free-standing rutile (P42/mnm) TiO2(110) slab with 6 cation layers, 2×1 cell, bare, doped with 2 Nd for Ti and 1 O vacancy per 38 Å² cell, dopants in the second cation layer by LDA on r2SCAN+rVV10 geometries (remark: the same calculation in r2SCAN+rVV10 missed its lab check) → segregation energy relative to the film midplane, with E_seg < 0 meaning segregation is favourable -0.150 eV per Nd